- Ba2Au3 (10-11) surface [R-3m], 12.2 Å thin film: r2SCAN+SOC calculated energy gap 0.00 eV
- ZrMo2B4 [C2/m], tantalum dopant on a molybdenum site, on 1 of 10 sublattice sites: rMS-RPBEl (remark: doubtful: it includes the strain energy of another functional's geometry) energy of substitution -0.86 eV